Simulation summary

Crystal  Symmetry  Functional  Mean atomic volume [Å^3/atom]
Ba4Ni3O9  P-6m2  r2SCAN+U  14.4